Computed values

CoNiCu2(11-20) slab (#166), 7.4 Å film | DFT (r2SCAN) | density of states within about 0.2 eV of the Fermi level 0.662 states/eV per atom | spin polarisation near the Fermi level -46.58 % | largest spin moment on one atom 2.007 μB
HfSbS4 (C2/m) | mTASK | density of states within about 0.2 eV of the Fermi level 0.284 states/eV per atom
BaPt2InSn (P21/m) | WC | density of states within about 0.2 eV of the Fermi level 0.586 states/eV per atom
ZrCuGa(110) slab (#216), 12.5 Å film | r²SCAN+rVV10 | density of states within about 0.2 eV of the Fermi level 0.402 states/eV per atom